Simulation summary

Within MACE-MPA-0 (machine-learned potential), MnCo3 (space group P4/mmm) is found to have a volume of 11.5 Å³ per atom.